* (100) silicon substrate, originally bare with buckled dimers in a p(2×2) pattern, that has taken up 5.1 × 10¹⁴ F atoms cm⁻², recoil ejection of F from the surface, kick along the outward normal to the F atom, which has 1 F-Si bond to the surface and is outermost, 1.18 nm² cell at 0 K, one trajectory after a recoil of 6.887 eV: r2SCAN molecular dynamics force pulling the F atom back toward the surface at 6.74 fs 4.13 eV/Å, force pulling the F atom back toward the surface at 14.88 fs 3.14 eV/Å, force pulling the F atom back toward the surface at 25.3 fs 1.96 eV/Å, force pulling the F atom back toward the surface at 36.26 fs 1.13 eV/Å, force pulling the F atom back toward the surface at 52.2 fs 0.43 eV/Å